First-principles data

PBE0-D3(BJ)//ωB97X-D3(BJ) run on intermediate of the gas-phase ligand exchange Ni(CH2CHCH2)Cp + Al(CH3)3 → Ni(CH3)Cp + Al(CH2CHCH2)(CH3)2, spin multiplicity 1, containing both the breaking and the forming bonds (remark: not checked against measurements) finished: enthalpy minus the summed enthalpies of the isolated reactants, all at 298 K = -7.3 kJ mol⁻¹
r²SCAN-D4//ωB97X-D3(BJ) run on the reactant complex of the gas-phase ligand exchange HfF4 + Zn(C2H5)2 → Hf(C2H5)F3 + Zn(C2H5)F, singlet (remark: not checked against measurements) finished: enthalpy minus the summed enthalpies of the isolated reactants, all at 298 K = -30.6 kJ mol⁻¹
PBE0-D3(BJ)//ωB97X-D3(BJ) run on pre-reaction complex of the gas-phase protolysis SiCl4 + N2H4 → SiCl3NHNH2 + HCl, S = 0 (remark: not checked against measurements) finished: enthalpy minus the summed enthalpies of the isolated reactants, all at 298 K = -30.3 kJ mol⁻¹
ωB97M-V//ωB97X-D3(BJ) run on the reactant complex of the gas-phase ligand exchange RhF6 + SiH2Cl2 → RhHF5 + SiHCl2F, quartet (remark: not checked against measurements) finished: enthalpy minus the summed enthalpies of the isolated reactants, all at 298 K = -21.5 kJ mol⁻¹
PW6B95-D3(BJ)//ωB97X-D3(BJ) run on reactant complex of the gas-phase abstraction Ir(EtCp)(cod) + H → Ir(cyclo[C(CHCH3)CHCHCHCH])(cod) + H2, doublet; cod: 1,5-cyclooctadiene (remark: not checked against measurements) finished: enthalpy minus the summed enthalpies of the isolated reactants, all at 298 K = -1.0 kJ mol⁻¹
r²SCAN-D4//ωB97X-D3(BJ) run on entrance-channel complex for gas-phase formation of MoO(SiCl3)Cl3 from MoOCl4 and SiCl2 by insertion, S = 0 (remark: not checked against measurements) finished: enthalpy minus the summed enthalpies of the isolated reactants, all at 298 K = -38.7 kJ mol⁻¹
PW6B95-D3(BJ)//ωB97X-D3(BJ) run on reactant-side complex (gas-phase ligand exchange, CuI + Si2H6 → CuH + SiH3SiH2I), S = 0 (remark: not checked against measurements) finished: enthalpy minus the summed enthalpies of the isolated reactants, all at 298 K = -93.3 kJ mol⁻¹
r²SCAN-D4//ωB97X-D3(BJ) run on the reactant complex of the gas-phase reaction MoOCl4 + SiH(OSiH3)3 → MoH(O)Cl3 + SiCl(OSiH3)3, singlet; second reactant: a molecular model of a hydride; surface modeled: silica (remark: not checked against measurements) finished: enthalpy minus the summed enthalpies of the isolated reactants, all at 298 K = -34.8 kJ mol⁻¹
ωB97M-V//ωB97X-D3(BJ) run on post-reactive complex for Nb(CH3O)5 + SiH4 → Nb(CH3O)4(SiH3) + CH3OH (silylation, gas phase), S = 0 (remark: not checked against measurements) finished: enthalpy minus the summed enthalpies of the isolated reactants, all at 298 K = 69.2 kJ mol⁻¹
r²SCAN-D4//ωB97X-D3(BJ) run on pre-reaction complex of the gas-phase protolysis ScCl3 + CH3OH → Sc(CH3O)Cl2 + HCl, S = 0 (remark: not checked against measurements) finished: enthalpy minus the summed enthalpies of the isolated reactants, all at 298 K = -135.3 kJ mol⁻¹
ωB97M-V//ωB97X-D3(BJ) run on an intermediate of the gas-phase silylation Rh(CH2CHCH2)(CO)2 + SiH4 → Rh(SiH3)(CO)2 + CH3CHCH2, singlet, whose only reacting bonds are the old Rh-C and the new Rh-Si (remark: not checked against measurements) finished: enthalpy minus the summed enthalpies of the isolated reactants, all at 298 K = -18.3 kJ mol⁻¹
PW6B95-D3(BJ)//ωB97X-D3(BJ) run on intermediate of the gas-phase insertion Co(tmeda)Cl2 + SiH2 → Co(SiH2Cl)(tmeda)Cl, quartet, with both the old and the new bonds, off the path; tmeda: tetramethylethylenediamine (remark: not checked against measurements) finished: enthalpy minus the summed enthalpies of the isolated reactants, all at 298 K = -113.6 kJ mol⁻¹
ωB97M-V//ωB97X-D3(BJ) run on post-reactive complex for GaF3 + SiH2Cl2 → GaClF2 + SiH2ClF (ligand exchange, gas phase), S = 0 (remark: not checked against measurements) finished: enthalpy minus the summed enthalpies of the isolated reactants, all at 298 K = -131.6 kJ mol⁻¹
ωB97M-V//ωB97X-D3(BJ) run on WCl5···Si(OCH3)(OSiH3)3 reactant complex leading to W(OSi(OSiH3)3)Cl4 and CH3Cl in the gas phase, doublet; second reactant: a molecular model of a methoxy group; surface modeled: silica (remark: not checked against measurements; strong spin-orbit coupling is left out) finished: enthalpy minus the summed enthalpies of the isolated reactants, all at 298 K = -80.1 kJ mol⁻¹
r²SCAN-D4//ωB97X-D3(BJ) run on reactant complex of the gas-phase ligand exchange Pt(MeCp)(CH3)3 + AlH(CH3)2 → PtH(MeCp)(CH3)2 + Al(CH3)3, S = 0 (remark: not checked against measurements) finished: enthalpy minus the summed enthalpies of the isolated reactants, all at 298 K = -83.5 kJ mol⁻¹
r²SCAN-D4//ωB97X-D3(BJ) run on reactant complex of the gas-phase abstraction Cu(dmap)2 + H → Cu(CH3N(CH3)CHCH(CH3)O)(dmap) + H2, singlet; dmap: 1-dimethylamino-2-propoxide (remark: not checked against measurements) finished: enthalpy minus the summed enthalpies of the isolated reactants, all at 298 K = -100.2 kJ mol⁻¹
PBE0-D3(BJ)//ωB97X-D3(BJ) run on the product complex of the gas-phase ligand exchange ZrF4 + Al(C2H5)3 → Zr(C2H5)F3 + Al(C2H5)2F, singlet (remark: not checked against measurements) finished: enthalpy minus the summed enthalpies of the isolated reactants, all at 298 K = -125.6 kJ mol⁻¹
PW6B95-D3(BJ)//ωB97X-D3(BJ) run on reactant-side complex (gas-phase ligand exchange, SiH2Cl2 + AlCl3 → SiHCl3 + AlHCl2), S = 0 (remark: not checked against measurements) finished: enthalpy minus the summed enthalpies of the isolated reactants, all at 298 K = -45.8 kJ mol⁻¹
PW6B95-D3(BJ)//ωB97X-D3(BJ) run on the reactant complex of the gas-phase oxidative addition Rh(C2H4)(acac) + SiH2Cl2 → RhH(SiHCl2)(C2H4)(acac), singlet; acac: acetylacetonate (remark: not checked against measurements) finished: enthalpy minus the summed enthalpies of the isolated reactants, all at 298 K = -79.6 kJ mol⁻¹
PBE0-D3(BJ)//ωB97X-D3(BJ) run on reactant complex for gas-phase oxidative addition of H2O to W(CO)5 to give WH(OH)(CO)5, S = 0 (remark: not checked against measurements) finished: enthalpy minus the summed enthalpies of the isolated reactants, all at 298 K = -84.7 kJ mol⁻¹
r²SCAN-D4//ωB97X-D3(BJ) run on reactant-side complex (gas-phase ligand exchange, RhF6 + AlCl3 → RhClF5 + AlCl2F), quartet state (remark: not checked against measurements) finished: enthalpy minus the summed enthalpies of the isolated reactants, all at 298 K = -174.6 kJ mol⁻¹
PBE0-D3(BJ)//ωB97X-D3(BJ) run on pre-reactive complex for the silylation reaction CoCl2 + SiH4 → Co(SiH3)Cl + HCl in the gas phase, quartet state (remark: not checked against measurements) finished: enthalpy minus the summed enthalpies of the isolated reactants, all at 298 K = -31.1 kJ mol⁻¹
r²SCAN-D4//ωB97X-D3(BJ) run on product complex of the gas-phase abstraction Ni(acac)2 + OH → Ni(CH3C(O)CHC(CH2)O)(acac) + H2O, quartet; acac: acetylacetonate (remark: not checked against measurements; a ground state's spin is unsure) finished: enthalpy minus the summed enthalpies of the isolated reactants, all at 298 K = -156.9 kJ mol⁻¹
PBE0-D3(BJ)//ωB97X-D3(BJ) run on intermediate of the gas-phase ligand exchange Mo(CH2CHCH2)Cp(CO)2 + AlH3 → MoHCp(CO)2 + AlH2(CH2CHCH2), spin multiplicity 1, containing both the breaking and the forming bonds (remark: not checked against measurements) finished: enthalpy minus the summed enthalpies of the isolated reactants, all at 298 K = -53.0 kJ mol⁻¹
PBE0-D3(BJ)//ωB97X-D3(BJ) run on prereaction complex for the addition MoOCl3(g) + BH3(g) → MoH(BH2O)Cl3(g), total electron spin 1/2 (remark: not checked against measurements) finished: enthalpy minus the summed enthalpies of the isolated reactants, all at 298 K = -112.5 kJ mol⁻¹
ωB97M-V//ωB97X-D3(BJ) run on entrance-channel complex for MoOF4(g) + HOSiH2OSiH2OH(g) → Mo(OSiH2OSiH2OH)(OH)F4(g), singlet; second reactant: a molecular model of a pair of neighbouring silanols; surface modeled: silica (remark: not checked against measurements) finished: enthalpy minus the summed enthalpies of the isolated reactants, all at 298 K = -79.1 kJ mol⁻¹
PBE0-D3(BJ)//ωB97X-D3(BJ) run on intermediate in the gas-phase formation of SiHBr3 and AlH2Br from SiBr4 and AlH3 via ligand exchange, spin multiplicity 1, containing both the breaking and the forming bonds (remark: not checked against measurements) finished: enthalpy minus the summed enthalpies of the isolated reactants, all at 298 K = -12.6 kJ mol⁻¹
PBE0-D3(BJ)//ωB97X-D3(BJ) run on pre-reaction complex of the gas-phase ligand exchange AlCl3 + SiH3N(CH3)2 → Al(N(CH3)2)Cl2 + SiH3Cl, S = 0 (remark: not checked against measurements) finished: enthalpy minus the summed enthalpies of the isolated reactants, all at 298 K = -155.6 kJ mol⁻¹
PW6B95-D3(BJ)//ωB97X-D3(BJ) run on reactant complex of the gas-phase reaction MoCp2 + SiH3OH → MoH(OSiH3)Cp2, triplet; second reactant: a molecular model of a lone silanol, in its smallest model; surface modeled: silica (remark: not checked against measurements) finished: enthalpy minus the summed enthalpies of the isolated reactants, all at 298 K = -26.8 kJ mol⁻¹
ωB97M-V//ωB97X-D3(BJ) run on product complex of the gas-phase silylation Cu(acac)2 + SiH4 → Cu(SiH3)(acac) + Hacac, doublet; Hacac: acetylacetone (enol), acac: acetylacetonate (remark: not checked against measurements) finished: enthalpy minus the summed enthalpies of the isolated reactants, all at 298 K = 67.4 kJ mol⁻¹
ωB97M-V//ωB97X-D3(BJ) run on product complex of the gas-phase silylation Cu(dmap)2 + SiH4 → Cu(SiH3)(dmap) + Hdmap, doublet; Hdmap: 1-dimethylamino-2-propanol, dmap: 1-dimethylamino-2-propoxide (remark: not checked against measurements) finished: enthalpy minus the summed enthalpies of the isolated reactants, all at 298 K = 18.8 kJ mol⁻¹
r²SCAN-D4//ωB97X-D3(BJ) run on post-reactive complex for MoOF4 + BH3 → MoH(O)F3 + BH2F (ligand exchange, gas phase), S = 0 (remark: not checked against measurements) finished: enthalpy minus the summed enthalpies of the isolated reactants, all at 298 K = -55.4 kJ mol⁻¹